Computed values

formula & space group & case & method & remark & result \\
\hline
Mn1 Sc1 Si1 & No. 62 & - & DFT (PBEsol) & - & formation energy per atom -0.64 eV atom⁻¹ \\
orthorhombic MnAl6 & - & - & optB88-vdW & - & electronic density of states near the Fermi level (within about 0.4 eV) 0.324 states/eV per atom \\
(10-10) Co2 Pd1 surface & No. 189 & slab thickness = 3.9 Å & DFT (PBEsol) & - & workfunction 4.84 eV \\
BaCdBiF & P4/nmm & - & hybrid DFT (HSE06) & - & V/N 27.1 Å³ per atom \\
(11-20) ordered LiBa0.5Sr0.5Bi surface & No. 164 & slab thickness = 4.9 Å & DFT-LDA & - & calculated direct band gap 0.825 eV \\
(010) Cu1 Ge2 Sr2 surface & No. 12 & slab thickness = 8.7 Å & DFT-LDA & - & electronic density of states near the Fermi level (within about 0.2 eV) 0.587 states/eV per atom \\
Pd2SnTe3Se3 & Cm & neutral H interstitial, 27-atom cell, from the pure elements & DFT (PBEsol) & - & energy of formation 0.40 eV \\
As1 Y1 Zr1 & - & film with its surfaces parallel to the (100) planes, approximately 8 Å thick, indexed in the unit cell of the ordered structure & LDA (VWN) & - & electronic density of states near the Fermi level (within about 0.2 eV) 1.224 states/eV per atom \\
PtCu & I41/amd & (001) surface, 9.5 Å film & DFT (PBEsol) & - & calculated electronic band gap 0.00 eV \\
α-lithium iridate & - & hafnium at the iridium position (Hf_{Ir}), substituted fraction x = 1/6 & DFT (r2SCAN) & - & a 5.238 Å; b lattice parameter 8.594 Å; cell length c 5.184 Å; avg. dopant–NN distance (6 neighbors) 2.081 Å; lattice volume change on a per-atom basis 2.221 % \\
Cs2BaSn2Te4 & C2/m & neutral Cs vacancy, 27-atom cell, from the pure elements & MACE-MPA-0 (machine-learned potential) & - & energy of formation 1.93 eV \\
ordered CaSn0.75Ge0.25N2 & No. 166 & neutral native calcium interstitial (Ca_{i}), 32-atom supercell & DFT (PBEsol) & - & calculated max. energy gap near EF 0.610 eV; calculated highest occupied to lowest unoccupied eigenvalue gap 0.610 eV \\
Pt5 Rh4 Zn1 & No. 123 & - & MACE-MPA-0 (machine-learned potential) & without LO-TO splitting & ω_max(Γ) 197 cm^-1 \\
InSb (indium(III) antimonide) & - & film with its surfaces parallel to the (110) planes, ~8 Å thick, outermost Sb replaced by As & SCAN+rVV10 & - & workfunction 4.87 eV \\
Ba2IrBiO6 & P-1 & - & hybrid DFT (HSE06) & doubtful & calculated electronic band gap 1.00 eV \\
Rb2AgNbS4 & - & (010) film, about 14 Å thick, with Se for the outermost S & DFT (PBEsol) & - & mean nearest-neighbor separation 2.585 Å; thickness between the outermost atoms 12.62 Å; distance from a substituted site to the nearest host atom in the film 2.403 Å \\
Co1 Ni3 Pt4 Si8 & No. 6 & gold at the platinum position (Au_{Pt}) (site 1 of 4), substituted fraction x = 1/8 & hybrid DFT (HSE06) & doubtful: it includes the strain energy of another functional's geometry & substitutional energy 2.21 eV \\
Hf2 Ni1 Si2 & No. 127 & - & vdW-DF-cx & - & electronic density of states near the Fermi level (within about 0.2 eV) 0.395 states/eV per atom \\
TiNb & - & (110) film, about 10 Å thick & HSE12s & - & workfunction 4.91 eV \\
Ca2 O7 Ru2 & No. 141 & phosphorus at the oxygen position (P_{O}) (next to 2 Ru), substituted fraction x = 1/28 & DFT (PBEsol) & - & substitutional energy 4.27 eV \\
Ba1 Cr1 O7 P2 & No. 2 & neutral oxygen vacancy (V_{O}) (site 6 of 7), 44-atom supercell & DFT (r2SCAN) & - & net magnetic moment of the simulation cell (spin only) 16 μ_B; maximum local spin moment 3.334 μ_B \\
(010) Sb1 Zr1 surface & No. 63 & slab thickness = 10.4 Å & DFT (r2SCAN) & - & electronic density of states near the Fermi level (within about 0.2 eV) 0.646 states/eV per atom \\
Br1 Cs5 H4 & No. 12 & - & r²SCAN+D3(BJ) & - & formation energy per atom -0.65 eV atom⁻¹ \\
(101) Rb1 Sb1 Sr1 surface & No. 129 & slab thickness = 9.3 Å & DFT-LDA & - & EA 2.15 eV \\
La4 Mg3 & No. 65 & neutral magnesium vacancy (V_{Mg}) (site 2 of 2), 28-atom supercell & DFT (r2SCAN) & - & avg. 1NN radial relaxation around the defect (+ outward, − inward) 0.019 Å; maximum host-atom displacement 0.215 Å \\
YMnRuC2 & I-4m2 & Co substituting for Ru, 1 in 5 & SOGGA & doubtful: it includes the strain energy of another functional's geometry & substitutional energy -0.99 eV \\
In1 N3 Sc4 & No. 194 & neutral native scandium interstitial (Sc_{i}), 48 atoms per supercell, pure elements as reference & hybrid DFT (HSE06) & doubtful: it includes the strain energy of another functional's geometry & energy of formation 3.33 eV \\
Fe1 Ga1 Se8 V3 & No. 160 & neutral iron-on-vanadium antisite (Fe_{V}), 26 atoms per supercell, pure elements as reference & DFT (r2SCAN) & doubtful: the cells may differ in a second way, such as a distortion that only some of them made, so their differences needn't come from the stated change & energy of formation 1.61 eV \\
(11-20) Al1 Cr1 N2 Ti4 surface & No. 187 & slab thickness = 7.3 Å & DFT (r2SCAN) & doubtful & total magnetic moment per atom 0.18 μB per atom \\
Ga1 Hf2 Ni2 & - & film with its surfaces parallel to the (101) planes, roughly 12 angstroms thick, using the ordered phase's crystallographic axes, outermost nickel atoms replaced by cobalt & hybrid DFT (HSE06) & - & workfunction 3.54 eV \\
(100) CrB-type vanadium monoboride surface & No. 63 & slab thickness = 9.0 Å & DFT (r2SCAN) & - & workfunction 4.17 eV \\
CaNiAsN & P4/nmm & (100) surface, 5.5 Å film & r²SCAN+rVV10 & - & electronic density of states near the Fermi level (within about 0.2 eV) 0.357 states/eV per atom \\